DFT results

We ran r2SCAN+rVV10 on TaYN2 in Pnma (partner: Cu(001), face: (0 1 0)) and found that its W_ad on Cu(001) (r²SCAN+rVV10) is 2.47 J/m2, its r2SCAN+rVV10 wetting ratio with Cu(001) is 0.60 and its interface energy with Cu(001) (r2SCAN+rVV10) is 2.00 J/m2.
When Zn3Al2Te6 in R3 is calculated with r2SCAN+rVV10, the W_ad on Ag(111) (r²SCAN+rVV10) is 1.09 J/m2 and the r2SCAN+rVV10 wetting ratio with Ag(111) is 0.46.
When the RbTbS2(0001) [R-3m]/gallium arsenide (111)B [F-43m] heterointerface is calculated with r2SCAN+rVV10 with HSE06 band edges (remark: 4f levels left out), the hole barrier from RbTbS2 into GaAs is -2.13 eV and the electron barrier from GaAs into RbTbS2 is -0.314 eV.
We ran r2SCAN+rVV10 with HSE06 band edges on Fm-3m Ag(111) on R-3c AlF3(10-11), fit 3 (remark: this method failed a lab check: a barrier's change between two metals on one substrate) and found that its Schottky barrier height for electrons is 1.62 eV and its Schottky barrier height for holes is 9.13 eV.
When Ag3Sn(100) [Pmmn]/Hf2Ge(112) [I4/mcm] is calculated with r2SCAN+rVV10, the interfacial work of separation is 2.68 J/m2, the shortest distance across the interface is 2.67 Å and the work function of Ag3Sn minus that of Hf2Ge is 1.25 eV.
We ran r2SCAN+rVV10 with HSE06 band edges on silver aluminate (10-10) [P63/mmc] with a copper(100) [Fm-3m] overlayer (remark: this method failed a lab check: a barrier's change between two metals on one substrate) and found that its Schottky barrier height for electrons is 1.20 eV and its Schottky barrier height for holes is 1.68 eV.
When the copper(I) bromide (110) [F-43m]/gallium phosphide (110) [F-43m] heterointerface is calculated with r2SCAN+rVV10 with HSE06 band edges, the hole barrier from CuBr into GaP is -0.172 eV and the electron barrier from GaP into CuBr is -0.197 eV.
When molybdenum disulfide (0001) [R3m]/platinum dioxide (110) [Pnnm] is calculated with r2SCAN+rVV10, the interfacial work of separation is 0.505 J/m2, the shortest distance across the interface is 2.65 Å and the interface dipole Δ is -1.51 eV.